DFT results

trimolybdenum silicide (Pm-3n), Cr₃Si-type phase, under pure shear stress on (001) along [110] by r2SCAN meta-GGA => shortest Mo–Si bond length at peak stress among bonds present in the unstrained crystal 2.53 angstrom, d_max(Mo–Si) at peak stress over pairs that are neighbors at zero strain 3.11 angstrom, d_min(Mo–Mo) at peak stress (neighbor pairs of the unstrained lattice) 2.43 angstrom, max. Mo-Mo interatomic distance at max. stress (zero-strain neighbor list) 2.61 angstrom